TASK run on an O vacancy with added H near the interface of amorphous ZrO2 on amorphous SiO2, 1.2 Å into the amorphous ZrO2 from interface 1 (remark: one site in one model; a metastable level in HSE06; the passivant doesn't stay bonded at the defect; includes a wider rearrangement of the stack; an unsure charge correction; its depth differs with its charge; the same calculation in HSE06 missed its lab check) finished: transition level above valence band of amorphous ZrO2 (+3/+2) = 4.30 eV
DFT (r2SCAN) run on amorphous In2O3, O atom (bonded to 4 In; 3.06 Å from the defect) at an O vacancy holding two H (charge +2; as one H on metal and a hydroxyl; the missing O was bonded to 4 In; nearest metals In at 2.0 Å, In at 2.3 Å, In at 2.4 Å, In at 2.9 Å and In at 4.0 Å) (remark: not checked against measurements; a learned potential made the glass; without the cell's charged background, about 0.2 eV higher per unit of positive charge; with the core hole its sign may differ) finished: initial-state O 1s binding-energy shift (relative to its element's mean in the defect-free film) = 0.53 eV, initial-state O 1s binding-energy shift (relative to the same atom without the defect) = 0.17 eV
r2SCAN with semicore states run on a-Ga-Zn-O (cation ratio Ga:Zn = 2:1), Ga atom (bonded to 5 O at 1.87 to 1.95 Å), non-defective cell, melt-quench realization 5 (remark: such values missed their lab check; a learned potential made the glass; the sign means little, as η is near 1) finished: quadrupole coupling C_Q of ⁷¹Ga = -12.2 MHz
r2SCAN ΔSCF on r2SCAN+rVV10 geometries run on amorphous SiO2 surface at a coverage of 4.1 OH per nm², Zr atom (in C2H6NZr; bonded to N, and to 4 O of the surface) of the adsorbed product of the step O-H* + (O)2Zr(NMe2)2* → (O)3Zr(NMe2)* + HNMe2 (earlier: Zr(NMe2)4 binds at O-H and loses NMe2 as HNMe2, then the grafted group loses NMe2 as HNMe2 to another O-H), adsorption density 0.69 nm⁻² (remark: its lab check passed, but had no case like this; one small patch, and a learned potential made the glass; the surface is metastable, as it has a lower form; its calibration, in a metal, may not carry over; the product may have lower forms; less sure for a transition metal in a compound) finished: core-level Zr 3d5/2 binding energy (from the vacuum level of the adsorbate-free surface, calibrated to one measured line) = 187.74 eV
DFT (r2SCAN) run on Mo (molybdenum) (Im-3m, No. 229), substitutional Ca finished: Bader charge of Ca = 1.05 e, magnetic moment of Ca = 0 μB, relaxation volume = 5.8 Å³, shortest Ca-Mo distance = 2.81 Å
r2SCAN on r2SCAN+rVV10 geometries run on amorphous Si2N2O slab with 1.7 NH2/nm², 3.4 OH/nm² and 3.4 NH/nm² on its surface, O atom (bonded to N and Si of the surface) of adsorbed atomic O, adsorption density 0.85 nm⁻² (remark: one small patch, and a learned potential made the glass; the surface is metastable, as it has a lower form; a bond of the surface opens) finished: Bader charge of O (ground state) = -1.01 e, Bader charge of O (with the core hole, counting its charge) = -0.60 e, adsorbate's gain of Bader electrons with the core hole (which overstates the charge transfer) = 0.59
HSE06 on r2SCAN geometries run on amorphous In-Ga-Zn-O (In:Ga:Zn = 3:1:2), O atom (bonded to 3 In and 1 Zn; 3.51 Å from the defect) at an O vacancy (charge 0; the missing O was bonded to 2 In, 1 Ga and 1 Zn; nearest metals In at 1.7 Å, Ga at 1.8 Å, In at 2.7 Å, Zn at 2.7 Å and Ga at 3.6 Å) (remark: such values missed their lab check; a learned potential made the glass) finished: quadrupole coupling C_Q of ¹⁷O = -2.45 MHz
PBEsol on HSE06 geometries run on hexagonal lanthanum(III) oxide (P-3m1, No. 164), defect pair of a missing O atom and La-site Hf, charge 0, spin 1/2, on the O site with 4 La at a mean 2.39 Å, about Cs symmetry, nucleus: La with 7 O at 2.37 to 2.88 Å, 3.75 Å from the atom with the most spin, mean of 2 alike (remark: hardly checked against measurements for such a metal; this charge is never the stable one; the orbital term is left out, and may be large; the isotropic part lacks core polarization) finished: isotropic ¹³⁹La hyperfine coupling a = -8.05 MHz, axial ¹³⁹La hyperfine coupling b (A∥ = a + 2b) = 2.50 MHz
HISS + transition-state theory with a kT/h prefactor run on S vacancy near the interface of amorphous HfO2 on single-layer MoS2, 1.5 Å into the monolayer MoS2 from interface 2, total charge +1, reaction: H in the S vacancy → the vacancy + H on a nearby anion (remark: one path at one site in one model; not checked against measurements) finished: log10 of the zero-point-corrected forward rate per second (at 125 °C) = -9.5, log10 of the zero-point-corrected forward rate per second (at 400 °C) = -0.1
RPBE run on Ge diffusion along the Σ11 (113)[1-10] symmetric tilt grain boundary in fcc Ir (remark: the same calculation in r2SCAN missed its lab check) finished: segregation energy from its most stable site in bulk Ir (negative if bound) = -0.53 eV
CCSD(T)//ωB97X-D3(BJ) run on the gas-phase ion-pair formation e⁻ + SiCpCl3 → SiCl3⁻ + Cp⁺ + e⁻ (remark: not checked against measurements) finished: thermochemical threshold energy at 0 K = 8.77 eV
RPBE on r2SCAN geometries run on TaN (tantalum(III) nitride) (P-62m, No. 189), Ag_{i} migration (remark: not checked against measurements; may not be converged with the cell's size) finished: solution energy at the highest saddle (against bulk Ag) = 12.45 eV
r2SCAN with HSE06 band edges run on InAl3As4 (P-43m, No. 215), Si interstitial, ordered compound, μ_i set to the pure elements (remark: a lower state may be missing; not checked against measurements) finished: formation energy with Fermi level in mid gap = 3.91 eV, most stable charge with Fermi level in mid gap = 0.00 e
optB88-vdW//rev-vdW-DF2 run on reaction MoH2Cp2(g) + Si2H6(g) → MoSi2(s) + 2 CpH(g) + 3 H2(g) (remark: this method missed its lab check, putting depositions too far uphill) finished: electronic reaction energy = -1.34 eV, reaction free energy with each gas at 1 bar (200 °C) = -3.08 eV, reaction free energy with each gas at 1 bar (300 °C) = -3.44 eV, reaction free energy with each gas at 1 bar (400 °C) = -3.79 eV
r2SCAN+rVV10 run on hydrogen-covered Si(001) with a (2×1) reconstruction, reaction Ga(CH3)3(g) + H* → Ga(CH3)2* + CH4(g) (exchange with a surface group; the two bonds swap partners) at a surface Ge atom next to Ge, in-plane supercell area of 2.36 nm² finished: change in the cell's outward dipole (at the transition state, from the surface before the step) = 0.28 e Å, Hirshfeld charge of the reacting Ge atom (at the transition state) = 0.00 e, Hirshfeld charge of the reacting H atom (at the transition state) = 0.00 e, Hirshfeld charge of the reacting Ga atom (at the transition state) = 0.37 e, Hirshfeld charge of the reacting C atom (at the transition state) = -0.18 e, change in the cell's outward dipole (after the step, with any gaseous product gone, from the surface before the step) = 0.23 e Å
PBEsol ΔSCF on r2SCAN+rVV10 geometries run on bare Co(0001), F atom (bonded to 3 Co of the surface) of the adsorbed product of the step WF6 → WF5* + F*, coverage 1.19 per nm² (remark: its lab check passed, but had no case like this; the product may have lower forms) finished: core-level F 1s binding energy (from the Fermi level, calibrated to one measured line) = 683.85 eV
ωB97X-D3(BJ) run on gas-phase protolysis Cu(iPr-amd) + HI → CuI + HiPr-amd, HiPr-amd: N,N'-diisopropylacetamidine, iPr-amd: N,N'-diisopropylacetamidinate finished: reaction entropy at 298 K and 1 bar = 20.0 J/(mol K)
r2SCAN+rVV10//rev-vdW-DF2 run on N2H4* → NH2NH* + H* on Ru(10-15) precovered with 2.2 tmm nm⁻², 1.35 nm² cell, tmm: trimethylenemethane (remark: the same calculation in rev-vdW-DF2 missed its lab check on clean surfaces' barriers; the layer rearranges into a lower form than its reference; the layer has a lower arrangement that the search missed; counts from the reactant's rearranged layer; the search may have missed a lower arrangement of the layer) finished: activation barrier from the adsorbed reactant = 0.64 eV, reverse activation barrier from the separately adsorbed products = 1.28 eV
DD-PBE0 on r2SCAN geometries run on single interstitial Rh atom in a-Al2SiO5, charge state q = +3, electron chemical potential at midgap, average over the cells' most stable sites (remark: not checked against measurements; a learned potential made the glass) finished: solution energy (against a free Rh atom) = 0.18 eV
HSE06 on r2SCAN+rVV10 geometries run on wz-ZnO with Si and compensating vacancies on 4.17% and 4.17% of the cation lattice sites, respectively, stress-free, single Zn44Si2O48 special quasirandom structure, collective polarization reversal through the hexagonal-BN-like intermediate finished: theoretical band gap (at the transition state) = 2.63 eV
LC-ωPBE-D3(BJ)/SMD//B3LYP-D4 with no outer waters run on the aqueous conversion of [Sn(HPO4)(OH)(H2O)]⁻ (distorted trigonal pyramidal, singlet, ligand bound by 1 phosphoryl O, protonated at phosphoryl O) to [Sn(H2PO4)(OH)2]⁻ (trigonal pyramidal, singlet, ligand bound by 1 phosphoryl O, protonated at phosphoryl O ×2), balanced by liquid water; ligand, in any protonation state: phosphate (remark: not checked against measurements) finished: standard Gibbs energy change at 25 °C = -4.8 kJ/mol
r2SCAN+rVV10//rev-vdW-DF2 run on the reaction cyclo[CH(SiI3)CHCHCHCH]* → (Cp)* + SiI3* on Co/Si-terminated CoSi2(110) (remark: not checked against measurements) finished: reaction energy (each species adsorbed separately) = -1.12 eV
DFT (r2SCAN) run on Ta2C (ditantalum carbide) (P-3m1, No. 164), vacancy-mediated Pt diffusion, substitutional on the Ta site, paired with V_Ta finished: Bader charge of Pt (in the lowest state) = -1.10 e, magnetic moment of Pt (in the lowest state) = 0 μB, relaxation volume (in the lowest state) = -7.1 Å³, shortest Pt-C distance (in the lowest state) = 2.24 Å
DD-PBE0 on HSE06 geometries run on α-Al2O3 (R-3c), Rh on Al's site, charge -2, spin 1, about C3 symmetry, nucleus: O with 4 Al at 1.80 to 2.08 Å, 4.25 Å from the atom with the most spin, mean of 3 alike (remark: the sign means little, as η is near 1) finished: quadrupole coupling eQVzz/h of ¹⁷O = -2.25 MHz
RPBE//r2SCAN+rVV10 run on H-terminated 4H-SiC(000-1) (one H per top C atom) after adsorption of 12.2 O per nm², removal of one surface atom as CO2(g), surface area of 0.98 nm² per cell (remark: not checked against measurements; a rebuilt layer, which a real surface needn't reach; an upper bound; on the hexagonally stacked one of this polytype's two terraces) finished: removal energy (at the easiest site found, with any ligands taken from the surface) = 7.11 eV
harmonic transition-state theory on rev-vdW-DF2 run on the reaction Ni(dmap)2* → Ni(CH3N(CH3)CH2C(CH3)O)(dmap)* + H* on Ni/Si-terminated NiSi(111) precovered with 3.9 I per nm², 1.54 nm² cell, dmap: 1-dimethylamino-2-propoxide (remark: this method missed its lab check on clean surfaces' barriers; the saddle has no imaginary mode on a rigid slab; any barrier to entering the layer is left out; may be too fast, as any rise to the separated fragments isn't counted) finished: log10 of the reaction probability per collision from the gas (300 °C, if the layer doesn't block it) = 0.0
B3LYP-D4/C-PCM run on transition state in the aqueous cleavage of the Ge-H bond of GeH2(SiH3)-H (a cluster model of SiGe) by water (helped by NH3), 3 further explicit waters, etchant at 1 mol/L, direct path with no adduct; at this point: Ge-O forms, Ge-H breaks and 2 H transfers finished: Ge-H distance (bond to the leaving group) = 2.184 Å, magnitude of the imaginary frequency = 1126 cm-1, Ge-O distance (forming bond) = 1.913 Å, angle between the forming bond and the bond to the leaving group = 174 degrees
TASK on r2SCAN geometries run on ZnTe (F-43m) with 6.25% of the Te atoms replaced by Br (1.1×10²¹ cm⁻³), without spin-orbit coupling, r2SCAN+rVV10 cell size and shape kept as before doping, periodically spaced neutral dopants (remark: not checked against measurements; the band is ill-defined at some k-points; the Fermi level is uncertain; the sampled k-points may miss some valleys) finished: Fermi level above the conduction band edge = 0.643 eV
r2SCAN on HSE06 geometries run on AlN (aluminium nitride), Al-site Hg, charge +1, spin 1, about Cs symmetry, nucleus: Al with 4 N at 1.87 to 1.89 Å, 1.89 Å from the atom with the most spin, mean of 2 alike (remark: the sign means little, as η is near 1) finished: quadrupole coupling eQVzz/h of ²⁷Al = 3.27 MHz
hybrid DFT (HSE06) run on interstitial H near the interface of Hf0.5Zr0.5O2/SiO2 on Si(001), 0.7 Å into the amorphous SiO2 from interface 2, the first interface of SiO2 with Hf0.5Zr0.5O2, bonded to 1 O at charge +1, bonded to 1 Si at charge -1, Fermi level at the VBM of Si, against H2 molecules (remark: one site in one model; not checked against measurements) finished: formation energy (charge +1) = -0.45 eV
r2SCAN ΔSCF run on underdense amorphous InGaZnO4 of density 5.24 g/cm³, In atom (with a share of the trapped electrons; neighbours O at 2.06, 2.14 and 2.17 Å; nearest metal In at 2.84 Å; 1.57 Å from the defect) at an O vacancy with one H 4.2 Å away (charge -1; as H on metal; the missing O was bonded to 2 In and 1 Zn; the metals nearest to the vacant site are In at 1.6 Å, In at 1.8 Å, Zn at 2.2 Å, Zn at 2.6 Å and In at 3.4 Å) (remark: not checked against measurements; a learned potential made the glass; metals trap two of the electrons, and in HSE06 such forms are almost never as stable as charge +1; without the cell's charged background, about 0.2 eV higher per unit of positive charge) finished: core-level In 3d binding-energy shift (relative to its element's mean in the defect-free film) = -0.46 eV
DFT (r2SCAN) run on Zn-substituted AlAs (F-43m, 1.56% Zn occupancy on the Al site, 3.4×10²⁰ cm⁻³), without spin-orbit coupling, periodic arrangement of neutral dopant atoms, undoped bulk r2SCAN cell dimensions (remark: not checked against measurements) finished: dopant scattering potential for holes (rms matrix element times cell volume, between states 0.48 Å⁻¹ apart and 0.13 eV from the band edge) = 50 eV Å³